| Compound | Symmetry | Functional | Remark | Highest optical phonon frequency at Γ [cm-1] |
|---|---|---|---|---|
| In₅N₂P₃ | Imm2 | PET-OMat-S (machine-learned potential) | without LO-TO splitting | 473 |
| V₅TaO₁₂ | C2/m | PET-OMat-S (machine-learned potential) | without LO-TO splitting | 820 |